When the (100) surface of MoIr8 (I4/mmm) (4.1 Å film) is calculated with r2SCAN meta-GGA, the E$_{vac}$ − E$_{F}$ is 4.84 eV.
We ran DFT (PBEsol) on the point defect Hf$_{Al}$ (q = 0) in AlCoHf (P31m) (27-atom supercell, referenced to the pure elements) and found that its energy of formation is 1.06 eV.
We ran DFT (PBEsol) on Co$_{10}$CrTi (P1) (remark: doubtful) and found that its density of states within about 0.4 eV of the Fermi energy is 1.198 states/eV per atom, its spin polarization near the Fermi level is -15.79 %, its largest local magnetic moment (spin contribution) is 1.259 μ_B and its ΔE$_{mix}$ vs. Cm CrCo$_{5}$ and Cm TiCo$_{5}$ is 1.088 meV atom⁻¹.
When the (001) surface of InBiS$_{3}$ (Pnma) (film 19.5 angstroms in thickness) is calculated with HSE06 hybrid DFT, the surface energy γ is 0.08 J m-2.
When IrLu$_{4}$La$_{2}$Te$_{2}$ (Amm2) is calculated with HSE06 hybrid DFT (remark: doubtful: the cell and its end members may not have kept one structure), the ΔE$_{mix}$ vs. P$\bar{6}$2m La$_{6}$IrTe$_{2}$ and P$\bar{6}$2m Lu$_{6}$IrTe$_{2}$ is 108.5 meV atom⁻¹.
When the (100) surface of Zn$_{4}$BeS$_{5}$ (I$\bar{4}$m2) (film 3.7 angstroms in thickness) is calculated with mBEEF, the E$_{vac}$ − E$_{CBM}$ is 2.92 eV.
When the (100) surface of Ni$_{2}$PtRh (I$\bar{4}$m2) (film 5.5 angstroms in thickness) is calculated with r2SCAN meta-GGA, the surface energy γ is 2.37 J m-2.
When ScCsGeBr$_{6}$ (P312) is calculated with PET-OMat-S (machine-learned potential), the Hill-averaged shear modulus G$_{H}$ is 4.44 GPa, the isotropic Young's modulus in the Voigt–Reuss–Hill (VRH) scheme is 11.84 GPa, the second-order elastic constant C$_{11}$ is 23.39 GPa, the second-order elastic constant C$_{12}$ is 12.90 GPa, the second-order elastic constant C$_{13}$ is 7.73 GPa and the second-order elastic constant C$_{33}$ is 11.87 GPa.
When the point defect V$_{Br}$ (q = 0) (site 2 of 3) in LuLi$_{3}$Br$_{6}$ (C2) (30-atom supercell) is calculated with vdW-DF-cx, the total spin magnetic moment of the cell is 1 μ_B and the largest local magnetic moment (spin contribution) is 0.478 μ_B.
In experiments on undoped SnO2 (rutile, P42/mnm), the band gap is 3.5 eV. We ran HSE06 hybrid DFT on the point defect Lu$_{Sn}$ in tetragonal rutile tin dioxide (1-in-8 replacement) (remark: doubtful: the moment doesn't fit the electron count, so bands are partly filled on this k-mesh) and found that its calculated width of the largest electronic gap close to E$_{F}$ is 2.587 eV, its calculated energy of the lowest unoccupied state relative to the highest occupied state is 0.000 eV, its total spin magnetic moment of the cell is 0.750 μ_B and its largest local magnetic moment (spin contribution) is 0.200 μ_B.
We ran r2SCAN meta-GGA on Sn$_{2}$InAg (P4/mmm) and found that its formation energy per atom is 0.13 eV atom⁻¹.
We ran r2SCAN meta-GGA on a neutral Mo vacancy (site 3 of 7) in W3Mo13 (Amm2) (32-atom cell) (remark: doubtful) and found that its density of states within about 0.4 eV of the Fermi energy is 0.549 states/eV per atom.
We ran HSE06 hybrid DFT on CuBaO$_{4}$ (P$\bar{1}$) and found that its calculated smallest direct gap is 2.212 eV.
When a neutral Sn vacancy (next to 6 Te) in Sn3Ge3STe5 (P1) (24-atom cell) is calculated with TASK, the calculated width of the largest electronic gap close to E$_{F}$ is 0.476 eV and the calculated energy of the lowest unoccupied state relative to the highest occupied state is 0.000 eV.
We ran r2SCAN+rVV10 on the (001) surface of TiMnO4 (P2/c) (4.9 Å film) (remark: not the ground state) and found that its E$_{vac}$ − E$_{CBM}$ is 5.90 eV.
We ran TM on AlIr$_{4}$Ta$_{3}$ (P4/mmm) and found that its density of states within about 0.4 eV of the Fermi energy is 0.606 states/eV per atom.
We ran HSE06 hybrid DFT on RhRu$_{5}$ (C2/m) and found that its density of states within about 0.4 eV of the Fermi energy is 0.686 states/eV per atom.
When the point defect Al$_{Mg}$ (next to 4 Se) in CdMgSSe (P3m1) (1-in-8 replacement) is calculated with HSE06 hybrid DFT, the calculated width of the largest electronic gap close to E$_{F}$ is 2.520 eV and the calculated energy of the lowest unoccupied state relative to the highest occupied state is 0.000 eV.
We ran r2SCAN meta-GGA on the (100) surface of Bi$_{2}$Ba$_{4}$S (C2/m) (film 12.3 angstroms in thickness) and found that its surface energy γ is 0.56 J m-2.
When the point defect Cl$_{Se}$ (site 7 of 7) in a sheet of Sn$_{4}$SSe$_{7}$ (1-in-21 replacement) is calculated with r2SCAN meta-GGA, the unit cell dimension a is 3.831 angstrom, the unit-cell parameter b is 13.20 angstrom, the out-of-plane distance between the outermost atoms is 3.272 angstrom, the average nearest-neighbor distance at the 3-coordinate dopant site is 2.822 angstrom and the ΔA$_{atom}$/A$_{atom}$ is 0.277 %.
When the (001) surface of Sn$_{4}$Al (Ccce) (film 6.6 angstroms in thickness) is calculated with HSE06 hybrid DFT, the E$_{vac}$ − E$_{F}$ is 4.15 eV.
When the point defect N$_{i}$ (q = 0) in TiZr$_{4}$N$_{5}$ (I4/m) (30-atom supercell) is calculated with BEEF-vdW, the density of states within about 0.4 eV of the Fermi energy is 0.352 states/eV per atom.
We ran DFT (PBEsol) on the point defect V$_{As}$ (q = 0) in Rh$_{7}$Yb$_{4}$As$_{6}$ (Im$\bar{3}$m) (34-atom supercell) (remark: doubtful) and found that its spin polarization near the Fermi level is -24.36 %.
When a neutral Mo-on-Ti antisite in TiMoCN (P63mc) (32-atom cell, from the pure elements) is calculated with SevenNet-l3i5 (machine-learned potential), the energy of formation is 0.99 eV.